Task: estimate the GGA-PBE result for wurtzite SiC (started as wurtzite).
Answer: energy relative to the P63mc (form 1) phase 3.52 meV per atom